Formula, System, Method, Remark, Interatomic distance between the reacting cobalt and nitrogen atoms at the transition state [Å], Interatomic distance between the reacting cobalt and carbon atoms at the transition state [Å]
amorphous SiO2 with 4.1 OH per 100 Å² of surface, "reaction [C4H12NSi]* + CoCp(CO)2 → [C4H12NSi]Co(C5H5)(CO)* + CO (CoCp(CO)2 = dicarbonyl(cyclopentadienyl)cobalt) at a full inhibitor layer of bis(dimethylamino)dimethylsilane (bound by SiMe2(NMe2)2 + H* → SiC4H12N* + C2H7N; 2.1 per nm²), slab cell with a surface area of 1.45 nm²", r²SCAN+rVV10, one patch of a glass that a learned potential made; the slab has a lower form, 2.12, 2.31